Computed values

* amorphous In-Ga oxide (In:Ga = 2:1), O atom (neighbours Ga at 1.90 Å (which has 4 O), In at 2.06 Å (4 O), In at 2.16 Å (5 O); 2.0 Å from the defect) at an O vacancy holding one H (charge -1; as H on metal; the missing O was bonded to 3 In and 1 Ga; nearest metals In at 1.9 Å, Ga at 2.1 Å, In at 2.1 Å, In at 2.6 Å and In at 3.3 Å): HSE06 ΔSCF on r2SCAN geometries (remark: not checked against measurements; a learned potential made the glass; the structure isn't a minimum in HSE06; it may ionize in a larger cell; metals trap two of the electrons, and in HSE06 such forms are almost never as stable as charge +1; without the cell's charged background, about 0.2 eV higher per unit of positive charge) core-level O 1s binding-energy shift (relative to its element's mean in the defect-free film) 0.13 eV
* F dopant at the O site of amorphous In-Zn-O with cation ratio In:Zn = 1:5, site average, EF at the conduction-band edge, referenced to ½F2 and ½O2: HSE06 (relaxed in HSE06) (remark: a learned potential made the glass; not checked against measurements) formation energy (charge +1) -1.26 eV
* initially bare Ge(100), with buckled dimers (p(2×2)), then modified (added O: 3.1 per nm²), recoil ejection of O from the surface, kick along the outward normal to the O atom, which has 2 O-Ge bonds to the surface and lies 0.13 Å below the highest atom, 1.28 nm² cell at 0 K: r2SCAN (remark: this method missed its lab check on differences between elements' cohesive energies) frozen-atom removal energy (to take neutral O far away with every atom frozen) 6.87 eV
* aqueous ligand substitution [WO2(C2HO4)(C2H2O4)(OH)(H2O)] + C2H2O4 → [WO2(C2HO4)2(C2H2O4)(H2O)] + H2O, ligand, in any protonation state: oxalate: PBE0-D3(BJ)/SMD//B3LYP-D4 with no outer waters (remark: not checked against measurements, and ωB97M-V/SMD's mean absolute error on binding constants is 9.3 log units) log10 of the equilibrium constant at 25 °C -3.9